Relaxed structures from a DFT study of these cases:
- HfCl4 adsorbed on a full inhibitor layer of pinacolborane (bound by HBpin → BC6H12O2* + ½ H2; 2.7 per nm²) on bare Cu(111)
- the reaction [C6H12BO2]* + HfCl4 → Cl* + [C6H12BO2]HfCl3* at a full inhibitor layer of pinacolborane (bound by HBpin → BC6H12O2* + ½ H2; 2.7 per nm²) on bare Cu(111)
- HfCl4 adsorbed on a full inhibitor layer of pinacolborane (bound by HBpin → BC6H12O2* + ½ H2; 2.7 per nm²), less one molecule per cell, on bare Cu(111)
- the reaction HfCl4 → HfCl3* + Cl* at a full inhibitor layer of pinacolborane (bound by HBpin → BC6H12O2* + ½ H2; 2.7 per nm²), less one molecule per cell, on bare Cu(111)

They can include metastable forms and reference structures, such as a clean host or a free molecule. Learned potentials proposed many of the starting structures, and made any amorphous part.

A slab (B3C18Cu108H36O6), relaxed in r2SCAN+rVV10 with the first 54 atoms held:
171
Lattice="13.0813 0 0 -6.5407 11.3288 0 0 0 25" pbc="T T F"
Cu 2.907 0 6
Cu 7.267 0 6
Cu 11.628 0 6
Cu 0.727 1.259 6
Cu 5.087 1.259 6
Cu 9.448 1.259 6
Cu -1.454 2.518 6
Cu 2.907 2.518 6
Cu 7.267 2.518 6
Cu 0.727 3.776 6
Cu 5.087 3.776 6
Cu 9.448 3.776 6
Cu -1.454 5.035 6
Cu 2.907 5.035 6
Cu 7.267 5.035 6
Cu -3.634 6.294 6
Cu 0.727 6.294 6
Cu 5.087 6.294 6
Cu -1.454 7.553 6
Cu 2.907 7.553 6
Cu 7.267 7.553 6
Cu -3.634 8.811 6
Cu 0.727 8.811 6
Cu 5.087 8.811 6
Cu -5.814 10.07 6
Cu -1.453 10.07 6
Cu 2.907 10.07 6
Cu 1.454 0 8.056
Cu 5.814 0 8.056
Cu 10.174 0 8.056
Cu -0.727 1.259 8.056
Cu 3.634 1.259 8.056
Cu 7.994 1.259 8.056
Cu 1.454 2.518 8.056
Cu 5.814 2.518 8.056
Cu 10.174 2.518 8.056
Cu -0.727 3.776 8.056
Cu 3.634 3.776 8.056
Cu 7.994 3.776 8.056
Cu -2.907 5.035 8.056
Cu 1.454 5.035 8.056
Cu 5.814 5.035 8.056
Cu -0.727 6.294 8.056
Cu 3.634 6.294 8.056
Cu 7.994 6.294 8.056
Cu -2.907 7.553 8.056
Cu 1.454 7.553 8.056
Cu 5.814 7.553 8.056
Cu -5.087 8.811 8.056
Cu -0.727 8.811 8.056
Cu 3.634 8.811 8.056
Cu -2.907 10.07 8.056
Cu 1.454 10.07 8.056
Cu 5.814 10.07 8.056
Cu 2.161 1.245 10.112
Cu 10.898 1.245 10.086
Cu 6.538 1.252 10.09
Cu -0.002 2.498 10.097
Cu 4.364 2.485 10.115
Cu 8.704 2.505 10.105
Cu 2.181 3.762 10.094
Cu 6.534 3.756 10.112
Cu 10.902 3.766 10.105
Cu -0.012 5.025 10.108
Cu 4.355 5.02 10.095
Cu 8.719 5.037 10.101
Cu -2.185 6.276 10.085
Cu 2.18 6.281 10.094
Cu 6.529 6.281 10.089
Cu -0.014 7.537 10.106
Cu 4.352 7.543 10.096
Cu 8.718 7.528 10.101
Cu -2.183 8.793 10.104
Cu 2.177 8.799 10.096
Cu 6.534 8.806 10.113
Cu -4.377 10.054 10.107
Cu -0.005 10.062 10.101
Cu 4.363 10.077 10.119
Cu -2.182 11.315 10.088
Cu 2.159 11.314 10.111
Cu 6.537 11.307 10.091
Cu 9.452 1.232 12.111
Cu 2.897 2.488 12.139
Cu 11.617 2.512 12.128
Cu 0.738 3.752 12.115
Cu 5.052 3.77 12.123
Cu 9.438 3.762 12.106
Cu 2.9 5.017 12.14
Cu 7.262 5.044 12.122
Cu 0.746 6.281 12.121
Cu 5.073 6.277 12.139
Cu 2.9 7.538 12.145
Cu 7.257 7.514 12.121
Cu -3.641 8.794 12.117
Cu 0.725 8.792 12.127
Cu 5.051 8.783 12.126
Cu -1.467 10.03 12.137
Cu 2.889 10.063 12.138
Cu -3.629 11.317 12.114
Cu 11.631 0.027 12.197
Cu 0.691 1.225 12.179
Cu 5.09 1.198 12.188
Cu 7.284 2.532 12.163
Cu -1.444 5.02 12.168
Cu -3.62 6.282 12.202
Cu -1.46 7.518 12.168
Cu 7.28 10.021 12.17
Cu 0.685 11.322 12.182
B 12.896 0.243 13.914
B 6.308 1.029 13.908
B -2.454 6.282 13.916
O 6.765 2.301 14.299
O 6.699 10.273 14.322
O -2.058 5.094 14.535
H 0.394 6.186 14.687
O -2.324 7.35 14.781
H 9.292 2.682 14.912
O 6.246 0.194 15
H 8.979 0.94 14.969
O -0.155 1.104 14.988
H 0.42 4.452 15.031
H -3.948 9.526 14.953
H -3.982 11.296 14.963
C 0.147 5.43 15.438
C 8.815 1.887 15.492
C -4.295 10.401 15.509
C 7.334 2.19 15.644
C -5.805 10.337 15.666
H 7.697 4.285 15.796
C -1.338 5.434 15.765
H 7.312 8.214 15.879
H 4.612 2.016 16.018
H -0.071 8 15.956
C -1.906 6.854 16.092
C 0.099 0.331 16.205
C 6.51 0.99 16.201
H 4.609 10.901 16.211
C 7.131 3.522 16.336
H 6.084 3.819 16.342
H 0.751 5.619 16.328
H -1.277 3.401 16.393
H 5.785 8.941 16.387
C 6.866 9.07 16.389
H 9.303 1.838 16.468
H 9.166 6.163 16.524
H -3.803 10.4 16.485
H 1.915 1.452 16.561
C -0.9 7.843 16.646
C 5.151 1.404 16.745
H 1.605 11.012 16.739
C -1.65 4.351 16.779
H -1.395 8.805 16.791
C 11.829 0.117 16.869
H 4.564 0.504 16.934
H 10.36 4.255 16.95
C -3.157 6.818 16.957
H -3.571 7.825 17.015
C 1.015 1.149 17.094
H 11.388 1.092 17.083
C 7.257 0.121 17.19
H 0.495 2.049 17.427
H 7.5 3.483 17.364
H 7.221 9.081 17.422
H 0.07 10.64 17.529
H -0.507 7.503 17.607
H 5.244 1.962 17.679
H -1.156 4.559 17.732
H 5.389 10.898 17.808
H 1.303 0.575 17.978
H -2.931 6.476 17.969
H 7.557 0.708 18.062

A slab (B3C18Cu108H36O6), relaxed in r2SCAN+rVV10 with the first 54 atoms held:
171
Lattice="13.0813 0 0 -6.5407 11.3288 0 0 0 25" pbc="T T F"
Cu 2.907 0 6
Cu 7.267 0 6
Cu 11.628 0 6
Cu 0.727 1.259 6
Cu 5.087 1.259 6
Cu 9.448 1.259 6
Cu -1.454 2.518 6
Cu 2.907 2.518 6
Cu 7.267 2.518 6
Cu 0.727 3.776 6
Cu 5.087 3.776 6
Cu 9.448 3.776 6
Cu -1.454 5.035 6
Cu 2.907 5.035 6
Cu 7.267 5.035 6
Cu -3.634 6.294 6
Cu 0.727 6.294 6
Cu 5.087 6.294 6
Cu -1.454 7.553 6
Cu 2.907 7.553 6
Cu 7.267 7.553 6
Cu -3.634 8.811 6
Cu 0.727 8.811 6
Cu 5.087 8.811 6
Cu -5.814 10.07 6
Cu -1.453 10.07 6
Cu 2.907 10.07 6
Cu 1.454 0 8.056
Cu 5.814 0 8.056
Cu 10.174 0 8.056
Cu -0.727 1.259 8.056
Cu 3.634 1.259 8.056
Cu 7.994 1.259 8.056
Cu 1.454 2.518 8.056
Cu 5.814 2.518 8.056
Cu 10.174 2.518 8.056
Cu -0.727 3.776 8.056
Cu 3.634 3.776 8.056
Cu 7.994 3.776 8.056
Cu -2.907 5.035 8.056
Cu 1.454 5.035 8.056
Cu 5.814 5.035 8.056
Cu -0.727 6.294 8.056
Cu 3.634 6.294 8.056
Cu 7.994 6.294 8.056
Cu -2.907 7.553 8.056
Cu 1.454 7.553 8.056
Cu 5.814 7.553 8.056
Cu -5.087 8.811 8.056
Cu -0.727 8.811 8.056
Cu 3.634 8.811 8.056
Cu -2.907 10.07 8.056
Cu 1.454 10.07 8.056
Cu 5.814 10.07 8.056
Cu 6.521 1.244 10.067
Cu 10.879 1.24 10.111
Cu 2.176 1.261 10.087
Cu 0.001 2.499 10.106
Cu 4.35 2.506 10.124
Cu 8.709 2.493 10.125
Cu 2.176 3.763 10.11
Cu 6.538 3.751 10.107
Cu 10.9 3.769 10.104
Cu -0.024 5.025 10.096
Cu 4.355 5.029 10.096
Cu 8.718 5.017 10.101
Cu -2.184 6.285 10.105
Cu 2.165 6.285 10.097
Cu 6.53 6.277 10.096
Cu -0.017 7.539 10.11
Cu 4.355 7.537 10.1
Cu 8.717 7.522 10.106
Cu -2.187 8.794 10.102
Cu 2.175 8.797 10.089
Cu 6.541 8.799 10.112
Cu -4.37 10.064 10.083
Cu -0.001 10.074 10.101
Cu 4.354 10.051 10.095
Cu -2.197 11.324 10.105
Cu 2.173 11.319 10.11
Cu 6.539 11.31 10.09
Cu 0.728 1.193 12.147
Cu 11.647 2.479 12.114
Cu 0.703 3.774 12.112
Cu 5.076 3.79 12.14
Cu 9.435 3.756 12.128
Cu 2.902 5.045 12.135
Cu 7.256 5.005 12.138
Cu 0.73 6.272 12.134
Cu 5.082 6.284 12.147
Cu 2.898 7.537 12.143
Cu 7.262 7.516 12.142
Cu -3.666 8.79 12.096
Cu 0.739 8.826 12.113
Cu 5.083 8.782 12.145
Cu 2.91 10.032 12.129
Cu -1.475 10.078 12.109
Cu 5.089 11.288 12.126
Cu 7.243 0.013 12.162
Cu 5.061 1.243 12.158
Cu 9.487 1.226 12.192
Cu 2.906 2.548 12.173
Cu 7.199 2.474 12.166
Cu -1.474 5.005 12.202
Cu 9.441 6.245 12.166
Cu -1.463 7.597 12.15
Cu 7.252 10.034 12.166
Cu -3.665 11.308 12.155
B 2.13 0.668 13.924
B 7.498 1.152 13.909
B -1.702 5.822 14.021
O -1.412 7.179 14.235
O 8.776 1.575 14.307
O 2.312 1.996 14.329
H -3.324 8.908 14.816
O 6.734 0.836 15.011
O -4.679 11.198 15.012
H -0.205 1.697 15.103
H 0.229 3.407 15.057
H -3.943 7.273 15.092
O -1.992 5.218 15.219
H 3.997 11.251 15.229
H 2.429 10.452 15.343
C -3.278 8.046 15.486
H -1.064 9.546 15.48
C 0.355 2.48 15.621
C -1.845 7.551 15.585
C 8.945 1.261 15.728
C 1.827 2.119 15.705
H 7.147 3.361 15.71
C 3.062 11.22 15.794
H 4.21 0.747 15.913
H 10.812 2.284 15.883
H 2.399 4.168 15.918
H 0.427 6.044 15.976
H 0.125 8.346 15.992
C -0.92 8.642 16.078
C 2.062 0.67 16.22
C 7.464 1.272 16.205
H 9.431 3.325 16.156
C 9.824 2.327 16.337
H 3.694 3.031 16.297
C -1.712 6.172 16.298
C 2.624 3.208 16.388
C 6.953 2.669 16.532
H -3.653 8.365 16.461
H -0.072 2.62 16.616
C 3.493 0.438 16.677
H 5.875 2.617 16.684
C -0.296 5.9 16.782
H 3.287 10.936 16.824
H 0.053 0.209 16.881
H -2.904 10.702 16.864
H 9.344 5.971 17.031
H -0.229 4.867 17.12
H -1.135 8.886 17.122
H 0.864 10.612 17.055
C 1.072 0.198 17.265
C 7.174 0.309 17.337
H 9.929 2.167 17.415
H 7.413 3.059 17.442
H 2.36 3.274 17.447
C -2.716 5.938 17.408
H 6.119 0.363 17.607
H 3.701 0.981 17.602
H -0.031 6.554 17.614
H -5.226 10.504 17.558
H -2.544 4.959 17.856
H 7.766 0.574 18.216
H 1.123 0.831 18.154
H -2.604 6.695 18.188

A slab (B3C18Cl4Cu108H36HfO6), relaxed in r2SCAN+rVV10 with the first 54 atoms held:
176
Lattice="13.0813 0 0 -6.5407 11.3288 0 0 0 25" pbc="T T F"
Cu 2.907 0 6
Cu 7.267 0 6
Cu 11.628 0 6
Cu 0.727 1.259 6
Cu 5.087 1.259 6
Cu 9.448 1.259 6
Cu -1.454 2.518 6
Cu 2.907 2.518 6
Cu 7.267 2.518 6
Cu 0.727 3.776 6
Cu 5.087 3.776 6
Cu 9.448 3.776 6
Cu -1.454 5.035 6
Cu 2.907 5.035 6
Cu 7.267 5.035 6
Cu -3.634 6.294 6
Cu 0.727 6.294 6
Cu 5.087 6.294 6
Cu -1.454 7.553 6
Cu 2.907 7.553 6
Cu 7.267 7.553 6
Cu -3.634 8.811 6
Cu 0.727 8.811 6
Cu 5.087 8.811 6
Cu -5.814 10.07 6
Cu -1.453 10.07 6
Cu 2.907 10.07 6
Cu 1.454 0 8.056
Cu 5.814 0 8.056
Cu 10.174 0 8.056
Cu -0.727 1.259 8.056
Cu 3.634 1.259 8.056
Cu 7.994 1.259 8.056
Cu 1.454 2.518 8.056
Cu 5.814 2.518 8.056
Cu 10.174 2.518 8.056
Cu -0.727 3.776 8.056
Cu 3.634 3.776 8.056
Cu 7.994 3.776 8.056
Cu -2.907 5.035 8.056
Cu 1.454 5.035 8.056
Cu 5.814 5.035 8.056
Cu -0.727 6.294 8.056
Cu 3.634 6.294 8.056
Cu 7.994 6.294 8.056
Cu -2.907 7.553 8.056
Cu 1.454 7.553 8.056
Cu 5.814 7.553 8.056
Cu -5.087 8.811 8.056
Cu -0.727 8.811 8.056
Cu 3.634 8.811 8.056
Cu -2.907 10.07 8.056
Cu 1.454 10.07 8.056
Cu 5.814 10.07 8.056
Cu 4.342 5.044 10.03
Cu 2.159 1.256 10.143
Cu 6.529 1.252 10.063
Cu 10.893 1.253 10.078
Cu -0.007 2.491 10.101
Cu 4.341 2.476 10.079
Cu 8.697 2.508 10.102
Cu 2.19 3.758 10.111
Cu 6.557 3.765 10.092
Cu 10.892 3.765 10.111
Cu -0.015 5.02 10.096
Cu 8.708 5.046 10.147
Cu -2.181 6.271 10.078
Cu 2.181 6.293 10.112
Cu 6.532 6.265 10.11
Cu 4.342 7.543 10.112
Cu 8.725 7.532 10.099
Cu -0.014 7.551 10.124
Cu -2.186 8.791 10.096
Cu 2.176 8.803 10.116
Cu 6.539 8.805 10.092
Cu -4.368 10.055 10.105
Cu 0.003 10.061 10.125
Cu 4.349 10.077 10.126
Cu -2.18 11.326 10.097
Cu 2.168 11.309 10.123
Cu 6.54 11.303 10.08
Cu 5.044 3.786 11.958
Cu 7.244 0.033 12.146
Cu 11.627 0.047 12.148
Cu 9.438 1.271 12.124
Cu 11.614 2.508 12.134
Cu 0.732 3.74 12.102
Cu 9.413 3.741 12.119
Cu 0.729 6.243 12.094
Cu 5.066 6.258 12.14
Cu 7.273 7.516 12.094
Cu -3.633 8.802 12.129
Cu 5.101 8.777 12.089
Cu -1.484 10.052 12.12
Cu -3.617 11.319 12.124
Cu 0.684 1.213 12.199
Cu 5.102 1.259 12.199
Cu 2.902 2.496 12.241
Cu 7.227 2.483 12.187
Cu -1.449 5 12.161
Cu 2.921 5.009 12.153
Cu -3.605 6.311 12.205
Cu -1.483 7.512 12.176
Cu 2.915 7.512 12.185
Cu 0.679 8.794 12.17
Cu -5.779 10.025 12.151
Cu 2.92 10.103 12.181
Cu 7.247 5.011 12.254
B 12.851 0.179 13.895
B 6.256 1.182 13.935
B -2.362 6.337 13.922
Cl 2.18 8.796 14.042
O 6.572 10.167 14.231
Hf 4.95 4.054 14.412
O -2.035 5.06 14.398
O 6.556 0.062 14.669
H 0.456 6.072 14.677
H 0.439 4.3 14.797
Cl 7.094 5.219 14.787
O 6.175 2.293 14.866
O -2.183 7.283 14.907
O -0.279 0.952 15.029
Cl 3.063 2.635 15.018
H -4.151 9.385 15.071
H 8.758 1.613 15.202
H -4.232 11.15 15.213
C 0.188 5.227 15.321
Cl 3.879 5.878 15.473
C 6.992 10.112 15.638
C -1.294 5.219 15.658
H 7.065 7.975 15.736
C -4.574 10.209 15.652
H 4.302 10.632 15.731
H 8.423 3.239 15.802
C 8.297 2.179 16.015
H -1.276 3.122 16.048
H 5.458 8.631 16.042
C 6.527 0.339 16.104
C 6.821 1.858 16.149
C 12.822 0.054 16.19
H 4.379 0.635 16.154
H 0.806 5.278 16.218
C -1.831 6.595 16.156
H 0.037 7.678 16.229
C 6.522 8.794 16.212
H -1.624 10.286 16.241
H 2.013 10.937 16.313
H 9.22 5.89 16.449
C -1.62 4.034 16.541
C 4.825 11.13 16.551
C -1.409 11.3 16.58
H 10.883 0.762 16.735
H 10.393 3.953 16.725
H 0.758 9.77 16.714
H -4.189 10.14 16.672
C 1.039 10.819 16.783
H 8.814 1.941 16.946
C -0.796 7.426 16.884
H 1.457 1.095 16.991
C -3.114 6.494 16.965
H -3.523 7.497 17.097
H -1.252 8.349 17.246
C 0.479 0.744 17.317
H 5.095 2.514 17.288
C 6.181 2.607 17.296
H 6.454 3.664 17.258
H 6.72 8.755 17.287
H 4.735 10.515 17.449
H -1.102 4.126 17.499
H 5.063 0.002 17.67
H -0.096 1.604 17.663
H -0.409 6.879 17.748
H 1.116 11.087 17.84
H -2.926 6.064 17.951
H 0.607 0.058 18.159
H 6.553 2.205 18.241

A slab (B3C18Cl4Cu108H36HfO6), relaxed in r2SCAN+rVV10 with the first 54 atoms held:
176
Lattice="13.0813 0 0 -6.5407 11.3288 0 0 0 25" pbc="T T F"
Cu 2.907 0 6
Cu 7.267 0 6
Cu 11.628 0 6
Cu 0.727 1.259 6
Cu 5.087 1.259 6
Cu 9.448 1.259 6
Cu -1.454 2.518 6
Cu 2.907 2.518 6
Cu 7.267 2.518 6
Cu 0.727 3.776 6
Cu 5.087 3.776 6
Cu 9.448 3.776 6
Cu -1.454 5.035 6
Cu 2.907 5.035 6
Cu 7.267 5.035 6
Cu -3.634 6.294 6
Cu 0.727 6.294 6
Cu 5.087 6.294 6
Cu -1.454 7.553 6
Cu 2.907 7.553 6
Cu 7.267 7.553 6
Cu -3.634 8.811 6
Cu 0.727 8.811 6
Cu 5.087 8.811 6
Cu -5.814 10.07 6
Cu -1.453 10.07 6
Cu 2.907 10.07 6
Cu 1.454 0 8.056
Cu 5.814 0 8.056
Cu 10.174 0 8.056
Cu -0.727 1.259 8.056
Cu 3.634 1.259 8.056
Cu 7.994 1.259 8.056
Cu 1.454 2.518 8.056
Cu 5.814 2.518 8.056
Cu 10.174 2.518 8.056
Cu -0.727 3.776 8.056
Cu 3.634 3.776 8.056
Cu 7.994 3.776 8.056
Cu -2.907 5.035 8.056
Cu 1.454 5.035 8.056
Cu 5.814 5.035 8.056
Cu -0.727 6.294 8.056
Cu 3.634 6.294 8.056
Cu 7.994 6.294 8.056
Cu -2.907 7.553 8.056
Cu 1.454 7.553 8.056
Cu 5.814 7.553 8.056
Cu -5.087 8.811 8.056
Cu -0.727 8.811 8.056
Cu 3.634 8.811 8.056
Cu -2.907 10.07 8.056
Cu 1.454 10.07 8.056
Cu 5.814 10.07 8.056
Cu -2.19 6.281 10.05
Cu 4.365 0.004 10.108
Cu 2.154 1.248 10.127
Cu 6.521 1.253 10.08
Cu 10.895 1.252 10.085
Cu -0.012 2.493 10.101
Cu 4.352 2.478 10.087
Cu 8.697 2.506 10.098
Cu 2.181 3.757 10.096
Cu 6.546 3.758 10.089
Cu 10.898 3.765 10.098
Cu -0.005 5.026 10.099
Cu 4.343 5.039 10.067
Cu 8.709 5.032 10.112
Cu 2.165 6.289 10.138
Cu 6.514 6.27 10.12
Cu 0 7.542 10.123
Cu 4.342 7.536 10.123
Cu 8.724 7.537 10.096
Cu -2.179 8.796 10.093
Cu 2.175 8.808 10.108
Cu 6.539 8.81 10.092
Cu -4.367 10.064 10.1
Cu -0.001 10.061 10.125
Cu 4.344 10.08 10.119
Cu 2.164 11.312 10.125
Cu 6.54 11.308 10.088
Cu 5.055 3.76 12.02
Cu 2.929 0.007 12.124
Cu 9.442 1.274 12.119
Cu 11.611 2.54 12.143
Cu 0.726 3.727 12.113
Cu 9.437 3.748 12.115
Cu -1.503 5.04 12.119
Cu 2.906 4.98 12.137
Cu 9.438 6.286 12.135
Cu -1.498 7.512 12.142
Cu 7.275 7.525 12.093
Cu -3.628 8.798 12.115
Cu 5.105 8.804 12.081
Cu -5.767 10.03 12.149
Cu -1.491 10.048 12.128
Cu 7.236 0.042 12.158
Cu 11.638 0.05 12.161
Cu 0.686 1.236 12.209
Cu 2.907 2.491 12.17
Cu 7.244 2.494 12.176
Cu 7.263 5.004 12.197
Cu 0.729 6.225 12.179
Cu 5.071 6.268 12.218
Cu 2.901 7.523 12.157
Cu 0.672 8.811 12.158
Cu 2.926 10.114 12.179
Cu 5.107 1.265 12.292
B 12.711 0.111 13.933
B -1.341 6.322 13.867
B 6.334 1.137 13.991
Cl 2.153 8.813 14.004
O 6.844 10.24 14.228
Hf 5.455 4.174 14.435
O -0.05 6.179 14.375
O 6.538 0.017 14.759
Cl 7.643 5.162 14.808
Cl 4.59 6.409 14.806
H 9.042 1.209 14.887
O 6.532 2.291 14.854
O -2.278 6.285 14.873
H -3.7 10.281 14.929
H 2.202 0.59 15.135
O 12.466 0.807 15.09
H -1.02 3.807 15.173
H 0.746 3.859 15.239
H 9.007 2.918 15.344
H 8.123 8.32 15.616
C -5.734 10.314 15.605
C -4.34 10.91 15.556
C 8.776 1.908 15.685
Cl 3.641 3.281 15.72
C -0.168 4.202 15.731
C -0.171 5.722 15.768
H -0.919 8.362 15.79
H 4.623 9.936 15.833
C 7.306 1.82 16.058
C -1.558 6.325 16.144
H 6.418 8.405 16.054
H 2.149 10.67 16.13
C 6.782 0.368 16.159
H 1.925 5.778 16.198
C 7.379 8.906 16.161
C 6.288 11.273 16.224
H 1.117 7.33 16.425
H 4.721 0.962 16.485
C 1.009 6.254 16.55
C -1.479 7.794 16.538
H 9.396 1.689 16.556
H -2.492 8.198 16.585
C 5.019 10.549 16.646
H -3.906 10.95 16.557
H -0.183 3.786 16.74
H -1.476 10.571 16.723
C 1.251 10.731 16.74
H -2.536 4.513 16.8
H 0.812 9.735 16.793
C 5.448 0.25 16.877
H 4.267 11.291 16.913
H 1.077 1.469 16.995
H 7.431 3.677 17.138
C -2.348 5.524 17.158
H 7.661 8.92 17.217
C 0.269 0.823 17.339
C 6.984 2.689 17.251
H -3.31 6.009 17.335
H 5.91 2.791 17.404
H -1.005 7.923 17.513
H 5.197 9.91 17.512
H 0.891 6.024 17.612
H -0.54 1.452 17.716
H 1.525 11.039 17.753
H 5.565 0.415 17.95
H 7.414 2.229 18.144
H -1.807 5.469 18.107
H 0.634 0.208 18.165
